Formula & Symmetry & System & Functional & Remark & Result \\
\hline
gaseous AlCl(OiPr)⁺ & - & singlet, rearranged, cation of: chloro(isopropoxo)aluminium & ωB97X-D3(BJ) & - & Hirshfeld charge on the Al atom 0.83 e; Hirshfeld charge on the Cl atom -0.04 e \\
t-Hf0.5Zr0.5O2:Yb (P42/nmc) with 12.5% Yb on the cation sublattice and 3.12% charge-compensating V_O on the O sublattice & - & zero external stress, random alloy modelled by one Hf14Zr14Yb4O62 SQS & r2SCAN+rVV10 & - & effective coordination number of Yb 7.7; mean bond length of Yb 2.297 Å; effective coordination number of Hf 6.9; mean bond length of Hf 2.145 Å; effective coordination number of Zr 6.8; mean bond length of Zr 2.155 Å \\
Al3Sc & Pm-3m, No. 221 & Ge_Al at the (111) CTB, twinned by reflection & PBEsol on rescaled r2SCAN geometries (VASP) & not checked against measurements & segregation energy (on the site nearest the fault plane, negative if bound) -0.078 eV \\
amorphous HfO2 sandwiched between TaN(001) electrodes with 4.8 additional O atoms/nm² & - & O atom (bonded to 2 Ta at 2.16 to 2.23 Å and 2 Hf at 2.22 to 2.31 Å; 1.8 Å from the defect's centre; 1.9 Å into the amorphous HfO2 from the electrode's outer plane) at an O vacancy (2.0 Å into the amorphous HfO2 from the electrode's outer plane) in a stack & PBEsol ΔSCF on r2SCAN geometries & atoms' shifts narrowly missed their lab check; one small model of the interface; the stack has a lower, rebuilt form; includes a wider rearrangement of the stack; atoms move off their sites; a lower structure may be missing; the oxide's binding energies are probably too high & core-level O 1s binding energy (from the Fermi level, calibrated to one measured line) 530.88 eV \\
clean (0001) surface of cobalt & - & reaction Ru(tmm)(CO)3 → Ru(tmm)(CO)2* + CO* (Ru(tmm)(CO)3 = tricarbonyl(trimethylenemethane)ruthenium) at a full inhibitor layer of aniline (bound by aniline → C6H6N* + ½ H2; 2.0 per nm²), less one molecule per cell,, lateral cell area: 1.47 nm² & rev-vdW-DF2//r2SCAN+rVV10 & not checked against measurements; from a constrained structure, not a true saddle & transition-state energy (relative to the separated reactants) -3.43 eV; shift of the transition-state energy by the inhibitor (inhibited less uninhibited surface, each at its best site) -1.02 eV \\
breaking of the Si-O bond in a cluster model of SiO2, Si(OH)2F-OSiH3, on reaction with H2PO4⁻ in the aqueous phase & - & 1 M etchant, 3 more waters treated explicitly, associative channel & ωB97M-V/SMD//B3LYP-D4 & this method missed its lab check & electronic energy of the product complex relative to the separated reactants -52.0 kJ/mol \\
tetragonal (P4mm) PbTiO3(001) sandwiched between short-circuited V(001) electrodes & - & 17 cation planes thick, ending in PbO, bcc V strained to fit the film, abrupt single-domain model, planes counted from the interface that the polarization points away from & r2SCAN+rVV10 & not checked against measurements; the electrode is strained by up to 7.9% & density of states at the Fermi level in cation plane 7 0.00035 per eV per cation; density of states at the Fermi level in cation plane 8 0.028 per eV per cation; density of states at the Fermi level in cation plane 9 0.00026 per eV per cation; density of states at the Fermi level in cation plane 10 0.023 per eV per cation; density of states at the Fermi level in cation plane 11 0.00022 per eV per cation; density of states at the Fermi level in cation plane 12 0.016 per eV per cation \\
borosilicate glass with an atomic ratio B:Si = 4:15 (modeled as Si30B8O72) & - & one H2 molecule & r2SCAN on r2SCAN+rVV10 geometries & not checked against measurements; the glass is a bond-switching model & solution energy at the lowest site (from the free gas, negative if bound, median over 5 cells) -0.04 eV \\
an O vacancy in a stack of amorphous Al2O3 between TiN(001) electrodes & - & 2.0 Å from the electrode's outer plane at interface 2, at a site bonded to 2 Al + 1 Ti, 8.6×10¹³ per cm² & r²SCAN & one site in one model; not checked against measurements & formation energy at the electrode's Fermi level (against O2 molecules) 6.06 eV; scavenging energy to move this site's O into the electrode (negative if favourable) (on an inner site of the electrode's N, which is pushed towards the interface or into it) 6.76 eV; scavenging energy to move this site's O into the electrode (negative if favourable) (in a vacancy of N that the electrode already has) 1.45 eV; energy to move this site's O to the nearer interface (negative if favourable) 1.66 eV \\
wurtzite ZnO with La on 8.33% of the cation sites and compensating vacancies on 4.17% of the cation sites & - & stress-free, one quasi-random Zn42La4O48 cell, single domain & HSE & not checked against measurements & piezoelectric constant e33 1.10 C/m²; piezoelectric constant e31 -0.38 C/m²; piezoelectric constant e15 -0.20 C/m²; piezoelectric constant e31,f of a clamped film -0.87 C/m² \\
GaN & P63mc, No. 186 & (10-10) IDB*, ε_⊥ = +3% (tension positive), energies as enthalpies at the resulting constant normal stress & r²SCAN & - & expansion normal to the fault 0.053 Å \\
Xe + Tl system (two neutral atoms in free space) & - & lowest-lying state found, measured from the free-atom dissociation limit & scalar-relativistic CCSD(T) & not checked against measurements; lacks spin-orbit coupling, which matters here & interaction energy (2 Å apart) 10.03 eV; interaction energy (2.2 Å apart) 5.321 eV; interaction energy (2.4 Å apart) 2.814 eV; interaction energy (2.6 Å apart) 1.458 eV; interaction energy (2.8 Å apart) 0.722 eV; interaction energy (3 Å apart) 0.328 eV \\
Os & P63/mmc & interstitial O, most stable site, O next to 4 Os & r²SCAN & - & Bader charge of O -0.97 e; Bader volume of O 6.8 Å³ \\
HNMe2 adsorbed on θ-TaN(0001), with a full layer of NH in the places of the next N & - & non-dissociative adsorption, θ = 1.12 nm⁻² & vdW-DF2 & not checked against measurements; an idealized termination & adsorption energy (negative if bound) -0.35 eV \\
clean (0001) surface of ruthenium & - & octylphosphonic acid adsorbed, lateral cell area: 1.57 nm² & rev-vdW-DF2//r2SCAN+rVV10 & this method missed its lab check on desorption; crowded by its periodic images & molecular adsorption energy (negative if bound) -1.88 eV \\
alpha-quartz SiO2 & P3221, No. 154 & Cr-on-Si substitution, charge 0, spin 1, about C2 symmetry, nucleus: Si with 4 O at 1.61 to 1.62 Å, 3.13 Å from the atom with the most spin, mean of 2 alike, the lower in isotropic coupling's size of 2 such & r2SCAN on HSE06 geometries & - & net spin on the atom (in its Voronoi cell) 0.005 electrons \\